## ILiNiO6 [#149]
PBE results
remark: doubtful
harmonic average of the effective mass of holes over crystal directions: 3.120 m0

## BiSSbSeTe [#10]
PBE+D3(BJ) results
harmonic average of the effective mass of holes over crystal directions: 0.262 m0
excess enthalpy over a mechanical mixture of P2/m BiSbSe2Te and P2/m BiSbS2Te: -0.533 meV per atom

## GeHfO8Si2 [#21]
PBEsol results
remark: doubtful
harmonic average of the effective mass of holes over crystal directions: 2.908 m0

## Al3Ga3As2P4 [Cm]
WC results
harmonic average of the effective mass of holes over crystal directions: 0.218 m0
excess enthalpy over a mechanical mixture of Cm AlGaAs2 and Cm AlGaP2: 1.018 meV per atom

## ordered Ba0.5Sr0.5Zr0.5Ti0.5O3 [#216]
SCAN results
remark: doubtful
harmonic average of the effective mass of holes over crystal directions: 1.198 m0

## ordered AlP0.2Sb0.6As0.2 [#8]
PBEsol results
harmonic average of the effective mass of holes over crystal directions: 0.319 m0
excess enthalpy over a mechanical mixture of Imm2 Al5PAs4 and Imm2 Al5PSb4: 10.74 meV per atom

## ordered Sc0.5In0.25Al0.125Ga0.125N [#42]
r2SCAN results
remark: doubtful
harmonic average of the effective mass of holes over crystal directions: 0.604 m0

## Sc2TaNbO8 [Cm]
LDA results
remark: doubtful
harmonic average of the effective mass of holes over crystal directions: 1.495 m0

## SSe2Y2 [#187]
PBE results
harmonic average of the effective mass of holes over crystal directions: 0.298 m0
Hill-averaged shear modulus GH: 15.36 GPa
VRH-averaged elastic modulus E: 42.24 GPa
elastic modulus C11: 88.52 GPa
elastic modulus C12: 71.77 GPa

## SnGeSe2 [P21/m]
SCAN results
harmonic average of the effective mass of holes over crystal directions: 0.238 m0

## Al4As6GaIn [#156]
PBEsol results
harmonic average of the effective mass of holes over crystal directions: 0.228 m0
excess enthalpy over a mechanical mixture of P3m1 InGa5As6 and P3m1 InAl5As6: 0.732 meV per atom

## ordered Al0.625In0.375P0.375As0.25Sb0.375 [#6]
r2SCAN results
harmonic average of the effective mass of holes over crystal directions: 0.207 m0
excess enthalpy over a mechanical mixture of Pm In8P3As2Sb3 and Pm Al8P3As2Sb3: 16.92 meV per atom

## ordered HgAl1.5In0.5Te4 [#5]
PBEsol results
harmonic average of the effective mass of holes over crystal directions: 0.207 m0
excess enthalpy over a mechanical mixture of I-4 HgAl2Te4 and I-4 HgIn2Te4: 2.933 meV per atom

## 3R-MoS2, 2D form, 3 monolayers
LDA results
harmonic average of the effective mass of holes over crystal directions: 0.849 m0

## ordered Cs0.5K0.5CdCl3 [#225]
PBEsol results
remark: doubtful
harmonic average of the effective mass of holes over crystal directions: 0.547 m0

## Sr2ZrSnO6 [P4/mbm]
SCAN results
remark: doubtful
harmonic average of the effective mass of holes over crystal directions: 2.288 m0

## BN [#187], 2D form, 4 monolayers
PBEsol results
harmonic average of the effective mass of holes over crystal directions: 0.905 m0

## Ga3SSe2 [#8], 2D form, 2 monolayers
PBE+D3(BJ) results
remark: doubtful
harmonic average of the effective mass of holes over crystal directions: 2.225 m0

## FNSr2 [#166]
AM05 results
remark: doubtful
harmonic average of the effective mass of holes over crystal directions: 2.734 m0

## Hf2O10STe [#26]
LDA results
remark: doubtful
harmonic average of the effective mass of holes over crystal directions: 1.993 m0

## Pd3PtSb4Sc4 [#215]
r2SCAN results
remark: doubtful: the gap is so narrow that the bands may be inverted
harmonic average of the effective mass of holes over crystal directions: 0.253 m0

## ordered MoS1.5Te0.5 [#8]
PBE+D3(BJ) results
harmonic average of the effective mass of holes over crystal directions: 0.949 m0

## O3Sc2 [#60]
PBE results
remark: doubtful
harmonic average of the effective mass of holes over crystal directions: 1.385 m0

## ordered W0.5Mo0.5S1.5Se0.5 [#8]
PBE+D3(BJ) results
harmonic average of the effective mass of holes over crystal directions: 0.741 m0

## ordered Zn0.25Cd0.75P2 [#21]
PBE+D3 results
remark: doubtful
harmonic average of the effective mass of holes over crystal directions: 0.566 m0

## ordered Hf0.75Zr0.25Se0.25S1.75, 2D form
PBEsol results
harmonic average of the effective mass of holes over crystal directions: 0.233 m0

## Bi3GaO6 [#146]
PBE+D3(BJ) results
remark: doubtful
harmonic average of the effective mass of holes over crystal directions: 1.117 m0

## ordered PbZr0.5Ti0.5O3 [#87]
r2SCAN results
harmonic average of the effective mass of holes over crystal directions: 0.677 m0
ω_max(Γ) of the simulation cell: 797.1 cm^-1

## AlCuHfO6Ti [#146]
LDA results
remark: doubtful
harmonic average of the effective mass of holes over crystal directions: 4.180 m0

## CLaLi3Se [#156]
r2SCAN results
harmonic average of the effective mass of holes over crystal directions: 1.230 m0

## ordered In0.2Ga0.4Al0.4As [#8]
PBE results
harmonic average of the effective mass of holes over crystal directions: 0.098 m0

## ordered In0.625Ga0.125Al0.25P0.75Sb0.25 [#42]
SCAN results
harmonic average of the effective mass of holes over crystal directions: 0.277 m0